First-principles data

CH₃CH₂I on (111)-oriented iridium with a preadsorbed MeCp density of 1.9 × 10¹⁴ cm⁻², lateral cell area: 1.61 nm² by rev-vdW-DF2 → net charge of the adsorbed species by Bader analysis 0.18 e, ΔWF on adsorption -0.37 eV, highest harmonic vibrational frequency of the adsorbate 3035 cm^-1